Calculated properties

| compound | symmetry | system | theory | distance from the Ni atom to its nearest neighbour, Se (charge +1) [Å] | displacement of the Ni atom from the lattice site (charge +1) [Å] | distance from the Ni atom to its nearest neighbour, Se (charge 0) [Å] | displacement of the Ni atom from the lattice site (charge 0) [Å] | distance from the Ni atom to its nearest neighbour, Se (charge -1) [Å] | displacement of the Ni atom from the lattice site (charge -1) [Å] |
|---|---|---|---|---|---|---|---|---|---|
| MgZn7Se8 | F-43m | Ni on Zn's site, an ordered alloy, on the 24g site with 4 Se neighbours at a mean 2.46 Å | DFT-r2SCAN | 2.37 | 0.04 | 2.41 | 0.08 | 2.40 | 0.06 |